dilithium oxide (Fm-3m, No. 225) by AFQMC => bulk modulus 85 GPa; vs observed: bulk modulus = 90 GPa (anti-fluorite)
SnAu2Ag2 (Cm, No. 8) by PET-OMat-S (machine-learned potential) => bulk modulus 87 GPa
Mg2HgHf3Ti3Ag3 (Cmm2) by MACE-MPA-0 (machine-learned potential) => bulk modulus 81 GPa
VTiMnS4 (Cm, No. 8) by PET-OMat-S (machine-learned potential) => bulk modulus 45 GPa
Al3B2P4As (Cm, No. 8) by PET-MAD-S 1.6 (machine-learned potential) => bulk modulus 100 GPa
Pt4GaSn (P4/mmm) by MACE-MPA-0 (machine-learned potential) => bulk modulus 150 GPa
NiCoBaP2 (I-4m2, No. 119) by PBEsol => bulk modulus 87 GPa
SrPtZn (P-6m2) by PBEsol => bulk modulus 66 GPa
Sn3Pd3Mg2 (P63/mcm, No. 193) by SevenNet-0 (machine-learned potential) => bulk modulus 86 GPa
Hf4Te3SeH4I4 (R3m, No. 160) by MACE-MPA-0+D3(BJ) (machine-learned potential) => bulk modulus 34 GPa
Co6TaZrSc4 (I4/mmm, No. 139) by r²SCAN => bulk modulus 123 GPa
Ag7Au2 (P-31m, No. 162) by HSE06 => bulk modulus 100 GPa
Ti2ScSb (Cmcm, No. 63) by PET-MAD-S 1.6 (machine-learned potential) => bulk modulus 82 GPa
germylpotassium (P21/m, No. 11) by PBEsol => bulk modulus 13 GPa
CsHg2InSe4 (I222) by PBEsol => bulk modulus 15 GPa
Sc2AlSi2 (P4/mbm) by PBEsol => bulk modulus 108 GPa